Simulation summary

formula, symmetry, theory, result
monoclinic C12H24CaCl2N6O7, C2, r2SCAN+rVV10, elastic shear modulus 6.6 GPa; elastic modulus (E) 17.6 GPa; Poisson ratio (ν) 0.34; density 1.60 g/cm3; incompressibility K 17.4 GPa; universal elastic anisotropy index 1.4
orthorhombic Rh5Ge2Si, Pbam, r²SCAN, principal component of the electric field gradient at the germanium site 10.8 ×10²¹ V/m²; asymmetry parameter η of the Ge EFG tensor 0.03; unsigned quadrupole coupling constant (QCC) of Ge 51.0 MHz; Ge NQR frequency ν_NQR (highest line) 8.50 MHz; principal component of the electric field gradient at the silicon site 3.47 ×10²¹ V/m²; asymmetry parameter η of the Si EFG tensor 0.47